[DFT (r2SCAN)] ScHfRuRh in F-43m: formation energy = -0.93 eV per atom
[DFT (r2SCAN)] ordered Sc0.25Al0.75N in Amm2: formation energy = -1.57 eV per atom
[r2SCAN+rVV10] AlIn2P3 in I-4m2: formation energy = -0.46 eV per atom
[r2SCAN+rVV10] In2S2Te in I41md: formation energy = -0.62 eV per atom
[DFT (r2SCAN)] ordered Hf0.5Zr0.5 in P-6m2: formation energy = 0.01 eV per atom
[r2SCAN+U+rVV10] Cl4MnSr in P2/c: formation energy = -2.22 eV per atom
[hybrid DFT (HSE06)] chalcopyrite zinc silicon phosphide: formation energy = -0.39 eV per atom [experimental value: formation enthalpy = -123.9 kJ/mol]
[DFT (r2SCAN)] bismuth magnesium titanate (Bi2MgTiO6) in R3: formation energy = -2.25 eV per atom
[r2SCAN+D4] AsLaTe in Pnma: formation energy = -1.52 eV per atom
[r2SCAN+rVV10] P2-NaCoO2 in P63/mmc: formation energy = -1.62 eV per atom
[DFT (r2SCAN)] CrV4W in Cmmm: formation energy = 0.00 eV per atom
[HSE06+D3] BiIn2P in I-42d: formation energy = -0.09 eV per atom
[HSE06+D3] cristobalite-like germanium diselenide in I-42d: formation energy = -0.30 eV per atom [experimental value: GeSe2 (phase not stated): formation enthalpy = -90 kJ/mol (298 K)]
[DFT (r2SCAN)] B6V5 in Cmmm: formation energy = -0.89 eV per atom
[HSEsol] Al2Ba3Sb4 in Pnma: formation energy = -0.92 eV per atom
[hybrid DFT (HSE06)] tin niobate (SnNb2O6) in C2/c: formation energy = -2.43 eV per atom